At the level of a mean-field microkinetic model on RPBE//rev-vdW-DF2 (worse than guessing on published processes), three-step thermal ALD of CoSi2 using CoCl2(TMEDA) followed by SiCl4 and then H2 on the Co/Si-terminated (110) face of CoSi2 (doses: 10 Pa for 2 s then 100 Pa for 10 s then 100 Pa for 10 s, with 5 s purges, tmeda: tetramethylethylenediamine) (remark: this model missed its lab check; growth from the precursor alone may be false; the model has no sink for the precursor's carbon, so any that stays limits growth; no growth of CoSi2; that may be false, as this functional puts deposition too far uphill) shows a net Co growth per cycle (400 °C) of 0.0053 atoms/nm² and a net Si growth per cycle (400 °C) of -0.0057 atoms/nm².